| Formula | Symmetry | Functional | Remark | Result |
|---|---|---|---|---|
| C$_{17}$H$_{13}$BrO$_2$Se | #2 | r2SCAN+rVV10 | - | hole effective mass along a 2.9 m_e; m*$_h$ (6° off [01$\bar{1}$]) 18 m_e |
| HfZrCO | R3m | r²SCAN | - | calculated energy gap 0.0 eV |
| SrCaPdSi$_3$ (strontium calcium palladium silicide) | #69 | r²SCAN | metallic, and in good metals electrons carry most of the heat | Pugh's ductility index (B/G) 1.64; speed of sound (longitudinal) 5.73 km/s; transverse wave speed c$_T$ 3.32 km/s; Debye sound velocity v$_D$ 3.69 km/s; Debye characteristic temperature 391 K; minimum lattice thermal conductivity κ$_{min}$ 0.88 W/(m K) |
| K$_3$InF$_6$ (potassium indium fluoride) | #201 | HSE | - | calculated energy gap 7.6 eV |
| NiMn$_2$I$_6$ (nickel manganese iodide) | #12 | r2SCAN+U+rVV10 | - | shortest Ni–I bond length 2.79 angstrom; shortest Mn–I bond length 2.89 angstrom |
| Sr5CaZn4 | P4/mmm | r²SCAN | - | free-carrier plasma energy without interband screening 3.69 eV; minimum Drude plasma frequency over polarization directions 3.13 eV; lowest plasmon frequency 9.27 eV; plasmonic figure of merit −ε′/ε″ at 633 nm 0.97; solar absorptance α$_s$ (opaque) 31 %; T$_{lum}$ (film thickness 10 nm) 48 % |
| Zr$_5$Si$_2$Sb$_2$ | #64 | r²SCAN | - | mean Bader charge on zirconium atoms 1.30 e; mean Bader charge on silicon atoms -1.71 e; mean Bader charge on antimony atoms -1.54 e |
| Pu2Br4F | R-3m | r2SCAN+rVV10 | - | Pu atomic magnetic moment μ(Pu) 4.66 μ_B |